[r2SCAN+U+rVV10] monoclinic Gd2Mo3O12 (gadolinium molybdate) [C2/c]: ρ = 5.74 g/cm3, E_compound − E_competing phases = -29 meV per atom [experimental value: Gd2Mo3O12 (phase not stated): density = 4.58 g/cm³ (single crystal)]
[r2SCAN+U] tetragonal Sr2LaFe2O7 [I4/mmm]: average volume per atom = 12.7 Å^3/atom
[DFT (r2SCAN)] orthorhombic La2Au(001) [Pnma]: ΔE_ads of undissociated NH3 at the r²SCAN level = -0.77 eV
[DFT (r2SCAN)] tetragonal Sr2InNbO6 [I4/m]: total magnetic moment per atom = 0.00 μB per atom
[DFT (r2SCAN)] trigonal Co4Al5Si(0001) [P3m1] (remark: on the first side of (0001), nearest to Al and Co): EFS(H2 dissociation, adjacent fragments, r²SCAN) = -0.74 eV
[DFT (r2SCAN)] trigonal HfZr2C3 [P-3m1], O at an interstitial site: change in total magnetization of the cell upon insertion of one O atom = 0.00 μB
[DFT (r2SCAN)] orthorhombic RaCoO2 [Cmcm]: G = 29 GPa, Young's modulus E = 78 GPa
[DFT (r2SCAN)] orthorhombic Bi2GeO5 [Cmc21]: enthalpy of formation = -1.53 eV per atom
[G0W0@r2SCAN] orthorhombic SrSnO2 [Pmmn], atoms: as cut: calculated G₀W₀ quasiparticle band gap = 2.43 eV
[DFT (r2SCAN)] trigonal Ba2CaO3 [P-3m1], Al at an interstitial site: volume change on inserting one Al atom = 14.7 Å^3, change in total magnetization of the cell upon insertion of one Al atom = 0.00 μB
[DFT (r2SCAN)] tetragonal SrHCl (strontium hydride chloride) [P4/nmm]: compression modulus = 43 GPa
[r2SCAN+U+rVV10] murdochite-type Ni6MnO8 [Fm-3m] (remark: the magnetic order is undecided): largest atomic magnetic moment = 2.66 μB, μ_0M_s = 0.24 T, ferromagnetic stabilization energy relative to the lowest competing magnetic order = -96 meV per magnetic atom